First-principles data

tetragonal Cd1 Hg2 S4 Zn1 [I-42m] by r²SCAN => formation energy from the elements -0.55 eV atom⁻¹